In2GaP3 in I-4m2, (100) surface, 4.0 Å film; HSE06@PBE; calculated band gap 2.3 eV
wurtzite GeC(10-10) in P6_3mc, H-passivated thin film, t = 14.0 Å; HSE06@PBE; calculated band gap 3.4 eV
SiGeO4 in P21, (100) surface, 13.2 Å film; GGA-PBE; calculated band gap 1.1 eV
orthorhombic Ti2CoNiSi2(1 0 0) in Pmn2_1, t_film = 3.7 Å; GGA-PBE; calculated band gap 0.0 eV